Relaxed structures from a DFT study of Mg on Ta's site at the ⟨100⟩ edge dislocation in Ta (Im-3m)

They can include metastable forms and reference structures, such as a clean host or a free molecule. Learned potentials proposed many of the starting structures, and made any amorphous part.

The defect in the perfect supercell (MgTa251), relaxed in PBEsol with the first 44 atoms held:
252
Lattice="22.9729 0 0 11.4865 20.8855 0 0 0 9.2825" pbc="T T T"
Ta 11.487 2.321 0
Ta 11.487 6.962 0
Ta 6.564 9.283 0
Ta 9.846 9.283 0
Ta 13.127 9.283 0
Ta 21.332 11.603 0
Ta 24.614 11.603 0
Ta 22.973 13.924 0
Ta 22.973 18.565 0
Ta 11.487 0 2.321
Ta 11.487 4.641 2.321
Ta 9.846 6.962 2.321
Ta 13.127 6.962 2.321
Ta 8.205 9.283 2.321
Ta 11.487 9.283 2.321
Ta 14.768 9.283 2.321
Ta 19.691 11.603 2.321
Ta 22.973 11.603 2.321
Ta 26.255 11.603 2.321
Ta 21.332 13.924 2.321
Ta 24.614 13.924 2.321
Ta 22.973 16.244 2.321
Ta 11.487 2.321 4.641
Ta 11.487 6.962 4.641
Ta 6.564 9.283 4.641
Ta 9.846 9.283 4.641
Ta 13.127 9.283 4.641
Ta 21.332 11.603 4.641
Ta 24.614 11.603 4.641
Ta 22.973 13.924 4.641
Ta 22.973 18.565 4.641
Ta 11.487 0 6.962
Ta 11.487 4.641 6.962
Ta 9.846 6.962 6.962
Ta 13.127 6.962 6.962
Ta 8.205 9.283 6.962
Ta 11.487 9.283 6.962
Ta 14.768 9.283 6.962
Ta 19.691 11.603 6.962
Ta 22.973 11.603 6.962
Ta 26.255 11.603 6.962
Ta 21.332 13.924 6.962
Ta 24.614 13.924 6.962
Ta 22.973 16.244 6.962
Mg 0 0.001 0
Ta 3.282 -0.002 0.002
Ta 6.578 0.001 0
Ta 9.844 0 0
Ta 13.13 0 0.001
Ta 16.395 0 0
Ta 4.916 2.318 0.002
Ta 8.203 2.322 0.001
Ta 1.682 2.372 0.001
Ta 6.565 4.639 0
Ta 9.845 4.641 0.001
Ta 13.128 4.641 0
Ta 16.408 4.64 0
Ta 22.973 4.642 0
Ta 3.294 4.657 -0.001
Ta 19.679 4.656 -0.001
Ta 4.923 6.962 0
Ta 8.206 6.961 0.001
Ta 14.766 6.963 0
Ta 24.612 6.967 -0.001
Ta 16.409 9.282 0
Ta 19.69 9.283 0
Ta 22.973 9.282 -0.001
Ta 26.255 9.283 -0.001
Ta 8.204 11.603 0.001
Ta 11.487 11.604 0.001
Ta 14.769 11.603 0
Ta 18.051 11.604 0
Ta 27.894 11.602 0.001
Ta 9.848 13.919 0.001
Ta 13.126 13.918 0.001
Ta 16.409 13.925 0.002
Ta 19.693 13.923 0
Ta 26.253 13.925 0
Ta 29.537 13.924 0
Ta 11.487 16.244 0.001
Ta 14.78 16.23 0.001
Ta 18.051 16.246 0.001
Ta 21.332 16.245 0.001
Ta 24.615 16.245 0
Ta 27.895 16.247 0
Ta 31.166 16.229 0.001
Ta 13.165 18.509 0.004
Ta 32.779 18.514 0.001
Ta 16.404 18.567 0.002
Ta 19.689 18.564 0.002
Ta 4.917 0.001 2.32
Ta 8.206 -0.001 2.321
Ta 14.768 0 2.321
Ta 18.059 -0.001 2.317
Ta 3.282 2.323 2.324
Ta 6.566 2.321 2.321
Ta 9.846 2.32 2.321
Ta 13.127 2.32 2.321
Ta 16.408 2.319 2.319
Ta 19.693 2.321 2.32
Ta 22.972 2.322 2.317
Ta 4.926 4.641 2.325
Ta 8.206 4.641 2.321
Ta 14.767 4.642 2.321
Ta 18.047 4.64 2.322
Ta 21.332 4.636 2.316
Ta 24.613 4.633 2.318
Ta 6.566 6.964 2.32
Ta 16.408 6.965 2.32
Ta 19.693 6.962 2.322
Ta 22.972 6.961 2.32
Ta 26.253 6.96 2.322
Ta 18.049 9.285 2.32
Ta 21.332 9.284 2.319
Ta 24.614 9.284 2.32
Ta 27.896 9.284 2.32
Ta 6.563 11.601 2.321
Ta 9.845 11.602 2.321
Ta 13.128 11.602 2.32
Ta 16.411 11.601 2.321
Ta 8.207 13.926 2.323
Ta 11.486 13.924 2.323
Ta 14.767 13.924 2.324
Ta 18.051 13.922 2.32
Ta 27.895 13.922 2.321
Ta 16.412 16.245 2.325
Ta 19.692 16.245 2.322
Ta 26.254 16.244 2.321
Ta 29.533 16.244 2.324
Ta 9.847 16.252 2.319
Ta 13.127 16.252 2.32
Ta 11.488 18.563 2.32
Ta 14.768 18.565 2.327
Ta 18.052 18.566 2.322
Ta 21.333 18.565 2.321
Ta 24.614 18.565 2.32
Ta 27.893 18.566 2.318
Ta 31.178 18.562 2.322
Ta 1.675 0.002 2.372
Ta 32.785 20.88 2.37
Ta 0.001 0.001 4.641
Ta 3.305 -0.001 4.643
Ta 6.564 0 4.643
Ta 9.843 0 4.641
Ta 13.131 0 4.642
Ta 16.409 0 4.64
Ta 19.668 0.001 4.64
Ta 1.637 2.316 4.641
Ta 4.927 2.329 4.643
Ta 8.207 2.322 4.642
Ta 14.766 2.323 4.641
Ta 18.047 2.329 4.639
Ta 21.336 2.314 4.64
Ta 3.283 4.645 4.642
Ta 6.567 4.644 4.642
Ta 9.847 4.642 4.642
Ta 13.127 4.642 4.641
Ta 16.407 4.643 4.64
Ta 19.69 4.643 4.638
Ta 22.972 4.661 4.639
Ta 4.924 6.964 4.641
Ta 8.206 6.963 4.641
Ta 14.767 6.962 4.641
Ta 18.049 6.962 4.641
Ta 21.331 6.96 4.641
Ta 24.614 6.961 4.64
Ta 16.41 9.283 4.641
Ta 19.691 9.28 4.641
Ta 22.973 9.284 4.641
Ta 26.255 9.281 4.641
Ta 8.205 11.604 4.642
Ta 11.486 11.603 4.642
Ta 14.769 11.606 4.642
Ta 18.049 11.603 4.642
Ta 27.896 11.602 4.641
Ta 9.845 13.924 4.643
Ta 13.128 13.926 4.642
Ta 16.411 13.924 4.641
Ta 19.692 13.924 4.641
Ta 26.255 13.923 4.641
Ta 29.535 13.922 4.642
Ta 11.488 16.225 4.644
Ta 14.77 16.243 4.645
Ta 18.053 16.244 4.643
Ta 21.333 16.244 4.642
Ta 24.613 16.244 4.641
Ta 27.893 16.242 4.641
Ta 31.176 16.241 4.641
Ta 13.124 18.572 4.644
Ta 16.413 18.557 4.644
Ta 19.694 18.563 4.642
Ta 26.253 18.563 4.641
Ta 29.533 18.557 4.64
Ta 32.823 18.57 4.643
Ta 1.674 0.006 6.913
Ta 21.299 -0.001 6.911
Ta 4.914 0.002 6.966
Ta 8.205 0 6.962
Ta 14.768 0.001 6.962
Ta 18.057 -0.001 6.963
Ta 3.282 2.324 6.961
Ta 6.567 2.32 6.964
Ta 9.846 2.321 6.962
Ta 13.127 2.321 6.962
Ta 16.408 2.32 6.96
Ta 19.692 2.321 6.957
Ta 22.972 2.324 6.963
Ta 4.927 4.642 6.959
Ta 8.206 4.642 6.962
Ta 14.768 4.641 6.961
Ta 18.047 4.641 6.958
Ta 21.333 4.634 6.963
Ta 24.613 4.634 6.964
Ta 6.565 6.964 6.962
Ta 16.409 6.964 6.963
Ta 19.692 6.962 6.959
Ta 22.974 6.962 6.96
Ta 26.253 6.96 6.96
Ta 18.049 9.285 6.962
Ta 21.332 9.284 6.962
Ta 24.614 9.284 6.962
Ta 27.897 9.285 6.961
Ta 6.563 11.601 6.963
Ta 9.846 11.602 6.963
Ta 13.127 11.602 6.963
Ta 16.41 11.601 6.963
Ta 8.207 13.926 6.961
Ta 11.487 13.925 6.963
Ta 14.767 13.924 6.961
Ta 18.051 13.921 6.963
Ta 27.894 13.922 6.962
Ta 16.413 16.246 6.96
Ta 19.693 16.244 6.962
Ta 26.254 16.244 6.961
Ta 29.534 16.245 6.958
Ta 9.847 16.253 6.964
Ta 13.128 16.25 6.967
Ta 11.488 18.564 6.966
Ta 14.766 18.565 6.963
Ta 18.052 18.567 6.964
Ta 21.333 18.566 6.962
Ta 24.613 18.565 6.962
Ta 27.894 18.564 6.961
Ta 31.177 18.563 6.96
Ta 19.692 0.003 9.281
Ta 14.771 2.322 9.281
Ta 18.056 2.319 9.281
Ta 21.295 2.377 9.279
Ta 18.051 6.961 9.281
Ta 21.334 6.968 9.281
Ta 26.257 18.564 9.281
Ta 29.543 18.568 9.281
